Computed values

Calculations on ZnTiN₂ (space group R3̄m, no. 166) with HSE06 yield a calculated Eg (direct) of 2.30 eV.